| Compound | Space group | System | Functional | Result |
|---|---|---|---|---|
| Au3SbBi2 | - | (100) film, about 14 Å thick ({11-20} on the underlying hexagonal axes), with Sn for the outermost Bi | DFT (PBEsol) | mean distance to the closest neighbouring atom 2.810 angstrom; thickness excluding van der Waals radii 11.01 angstrom; nearest-neighbor distance between a substituted site and the rest of the film 2.798 angstrom |
| Sc₃HfSn₂C₂ (112̄0) surface | P3m1 | 6.7 Å film | DFT (r2SCAN) | mean distance to the closest neighbouring atom 2.357 angstrom; separation of the film's two opposite outermost atomic planes 4.907 angstrom; minimum atomic pair distance r_min 2.106 angstrom |
| MnFe₂Ni₂ (0001) surface | R3̄m | 4.0 Å film | DFT (r2SCAN) | mean distance to the closest neighbouring atom 2.318 angstrom; separation of the film's two opposite outermost atomic planes 2.986 angstrom; minimum atomic pair distance r_min 2.272 angstrom |
| IrRh₂In₃ | - | (010)-oriented film, about 13 Å thick ({110} on the underlying cubic axes), with Tl for the outermost In | DFT (PBEsol) | mean distance to the closest neighbouring atom 2.730 angstrom; thickness excluding van der Waals radii 11.71 angstrom; nearest-neighbor distance between a substituted site and the rest of the film 2.815 angstrom |
| Pb₄GeTe₅ (100) surface | I4 | 15.0 Å film | hybrid DFT (HSE06) | mean distance to the closest neighbouring atom 2.991 angstrom; separation of the film's two opposite outermost atomic planes 14.34 angstrom; minimum atomic pair distance r_min 2.664 angstrom |
| Pd₂AgSb (110) surface | Fm3̄m | 4.6 Å film | DFT (r2SCAN) | mean distance to the closest neighbouring atom 2.695 angstrom; separation of the film's two opposite outermost atomic planes 2.898 angstrom; minimum atomic pair distance r_min 2.669 angstrom |
| IrGaGe₂ (001) surface | Cmcm | 11.7 Å film | DFT (r2SCAN) | mean distance to the closest neighbouring atom 2.526 angstrom; separation of the film's two opposite outermost atomic planes 10.69 angstrom; minimum atomic pair distance r_min 2.476 angstrom |
| SrO (101̄1) surface | P6₃/mmc | 6.0 Å film | hybrid DFT (HSE06) | mean distance to the closest neighbouring atom 2.310 angstrom; separation of the film's two opposite outermost atomic planes 4.698 angstrom; minimum atomic pair distance r_min 2.277 angstrom |
| CaRuRhAs₂ (100) surface | I4̄m2 | 8.2 Å film | DFT (r2SCAN) | mean distance to the closest neighbouring atom 2.506 angstrom; separation of the film's two opposite outermost atomic planes 7.861 angstrom; minimum atomic pair distance r_min 2.346 angstrom |
| Sn3Ge2S2Se8 | Cm | sheet, 1 layer | HSE06+D3 | mean distance to the closest neighbouring atom 2.558 angstrom; thickness excluding van der Waals radii 3.225 angstrom; a-axis lattice constant 3.687 angstrom; lattice constant b 31.94 angstrom |
| Ti₂V₂W₃ (101̄1) surface | R3̄m | 11.2 Å film | DFT (r2SCAN) | mean distance to the closest neighbouring atom 2.617 angstrom; separation of the film's two opposite outermost atomic planes 10.53 angstrom; minimum atomic pair distance r_min 2.580 angstrom |
| Pt₃S₂Se₂Te₂ (010) surface | Cm | 5.8 Å film | DFT (PBEsol) | mean distance to the closest neighbouring atom 2.408 angstrom; separation of the film's two opposite outermost atomic planes 4.302 angstrom; minimum atomic pair distance r_min 2.254 angstrom |
| Ti₂VO₆ (001) surface | Pnnm | 12.4 Å film | hybrid DFT (HSE06) | mean distance to the closest neighbouring atom 1.822 angstrom; separation of the film's two opposite outermost atomic planes 11.38 angstrom; minimum atomic pair distance r_min 1.793 angstrom |
| BaSrCu₂Si₂ | - | (112̄0)-oriented film, about 8 Å thick, with Ca for the outermost Ba | DFT (PBEsol) | mean distance to the closest neighbouring atom 2.573 angstrom; thickness excluding van der Waals radii 6.131 angstrom; nearest-neighbor distance between a substituted site and the rest of the film 3.176 angstrom |
| Cs₂BiF₆ (101̄0) surface | P3̄m1 | 11.2 Å film | DFT (r2SCAN) | mean distance to the closest neighbouring atom 2.331 angstrom; separation of the film's two opposite outermost atomic planes 9.074 angstrom; minimum atomic pair distance r_min 2.109 angstrom |
| Rb₂MgCl₂Br₂ (100) surface | I4/mmm | 5.0 Å film | hybrid DFT (HSE06) | mean distance to the closest neighbouring atom 2.733 angstrom; separation of the film's two opposite outermost atomic planes 3.408 angstrom; minimum atomic pair distance r_min 2.397 angstrom |
| Au₂AgZn | - | (110)-oriented film, about 10 Å thick, with Cd for the outermost Ag | DFT (PBEsol) | mean distance to the closest neighbouring atom 2.703 angstrom; thickness excluding van der Waals radii 8.810 angstrom; nearest-neighbor distance between a substituted site and the rest of the film 2.942 angstrom |
| CdZn₃S₂Se₂ (010) surface | Cm | 7.9 Å film | hybrid DFT (HSE06) | mean distance to the closest neighbouring atom 2.352 angstrom; separation of the film's two opposite outermost atomic planes 6.553 angstrom; minimum atomic pair distance r_min 2.267 angstrom |
| Ta₂Ru₅As (100) surface | Pbam | 13.5 Å film | DFT (r2SCAN) | mean distance to the closest neighbouring atom 2.570 angstrom; separation of the film's two opposite outermost atomic planes 12.36 angstrom; minimum atomic pair distance r_min 2.486 angstrom |
| Sr₂Ga₃ (001) surface | Cmcm | 4.3 Å film | DFT (r2SCAN) | mean distance to the closest neighbouring atom 2.717 angstrom; separation of the film's two opposite outermost atomic planes 2.288 angstrom; minimum atomic pair distance r_min 2.343 angstrom |
| Cs2PaF7 | C2/c | (001) surface, 13.9 Å film | DFT (r2SCAN) | mean distance to the closest neighbouring atom 2.342 angstrom; separation of the film's two opposite outermost atomic planes 13.70 angstrom; minimum atomic pair distance r_min 2.120 angstrom |
| Zr₃TiSe₈ | R3̄m | nanosheet, 2 layers | HSE06+D3 | mean distance to the closest neighbouring atom 2.616 angstrom; thickness excluding van der Waals radii 9.669 angstrom; average layer spacing d_avg 6.495 angstrom |
| VPd₂Zn (110) surface | P4/mmm | 7.7 Å film | DFT (r2SCAN) | mean distance to the closest neighbouring atom 2.646 angstrom; separation of the film's two opposite outermost atomic planes 6.170 angstrom; minimum atomic pair distance r_min 2.620 angstrom |
| VMo | Fd-3m | (311) surface, 11.0 Å film | DFT (r2SCAN) | mean distance to the closest neighbouring atom 2.541 angstrom; separation of the film's two opposite outermost atomic planes 10.19 angstrom; minimum atomic pair distance r_min 2.448 angstrom |
| Hg₃ZnS₄ (010) surface | Cm | 6.1 Å film | hybrid DFT (HSE06) | mean distance to the closest neighbouring atom 2.401 angstrom; separation of the film's two opposite outermost atomic planes 4.468 angstrom; minimum atomic pair distance r_min 2.275 angstrom |
| NiAgCu₄Al₂ (112̄0) surface | R3m | 8.3 Å film | DFT (r2SCAN) | mean distance to the closest neighbouring atom 2.464 angstrom; separation of the film's two opposite outermost atomic planes 7.036 angstrom; minimum atomic pair distance r_min 2.373 angstrom |
| BaSbAs (112̄0) surface | P3m1 | 12.0 Å film | DFT (r2SCAN) | mean distance to the closest neighbouring atom 2.898 angstrom; separation of the film's two opposite outermost atomic planes 10.00 angstrom; minimum atomic pair distance r_min 2.606 angstrom |
| Sc₂Al₃Ge₂ | - | (100)-oriented film, about 10 Å thick (on the ordered crystal's own axes), with Ga for the outermost Al | DFT (PBEsol) | mean distance to the closest neighbouring atom 2.668 angstrom; thickness excluding van der Waals radii 8.302 angstrom; nearest-neighbor distance between a substituted site and the rest of the film 2.652 angstrom |
| Au2Cu3Al2 | - | (001) film, about 13 Å thick (on the ordered crystal's own axes), with In for the outermost Al | DFT (PBEsol) | mean distance to the closest neighbouring atom 2.607 angstrom; thickness excluding van der Waals radii 12.04 angstrom; nearest-neighbor distance between a substituted site and the rest of the film 2.779 angstrom |
| ZrCoZn (101̄0) surface | P6̄2m | 17.6 Å film | DFT (r2SCAN) | mean distance to the closest neighbouring atom 2.513 angstrom; separation of the film's two opposite outermost atomic planes 16.13 angstrom; minimum atomic pair distance r_min 2.411 angstrom |
| HgSn₃SbAs (010) surface | P2₁/m | 8.2 Å film | DFT (r2SCAN) | mean distance to the closest neighbouring atom 2.840 angstrom; separation of the film's two opposite outermost atomic planes 6.566 angstrom; minimum atomic pair distance r_min 2.679 angstrom |
| Ba2Zn | I4/mmm | (110) surface, 5.7 Å film | DFT (r2SCAN) | mean distance to the closest neighbouring atom 3.302 angstrom; separation of the film's two opposite outermost atomic planes 3.064 angstrom; minimum atomic pair distance r_min 3.302 angstrom |